First-principles data

Compound, Symmetry, Case, Method, Remark, N↑ − N↓ summed over all N atoms [electrons], N↑ − N↓ summed over all Si atoms [electrons], N↑ − N↓ summed over all Y atoms [electrons]
β-Si3N4, P63/m, "Y at the Si position, charge state -2, total spin 1/2, point group approx. Cs", DD-PBE0 on HSE06 geometries, this charge is never the stable one, 0.32, 0.45, 0.24